Calculated properties

Crystal, Space group, Theory, Remark, Result
La6IrO12, R-3, r2SCAN+D3(BJ)-ATM, -, volume 15.9 Å³/atom
YNiP2, I-4m2, PBEsol, -, lowest optical phonon at the zone centre (negative if imaginary) 170.2 cm⁻¹; resistivity from phonons at 300 K (in the basal plane) 20.03 μΩ cm; resistivity from phonons at 300 K (along c) 19.65 μΩ cm; electron-phonon coupling constant λ 0.371; electrons' mean free path at 300 K 8.453 nm
Y2O2ClBr, P4mm, SOGGA, -, static permittivity 14.9
monoclinic PdV, P2/m, HSE06, "doubtful: the cells may differ in a second way, such as a distortion that only some of them made, so their differences needn't come from the stated change", density of states within about 0.4 eV of the Fermi level 0.657 states/eV per atom; highest zone-centre vibration of the computed cell 255.5 cm⁻¹